DFT results

r2SCAN+U gives lithium iron(III) phosphate [R3̄] a phonon free energy F_ph(50 K) of 90 meV per atom, a phonon free energy F_ph(100 K) of 89 meV per atom, a phonon free energy F_ph(200 K) of 82 meV per atom, a phonon free energy F_ph(298 K) of 70 meV per atom, a phonon free energy F_ph(600 K) of 0.0 meV per atom and a phonon free energy F_ph(1000 K) of -145 meV per atom.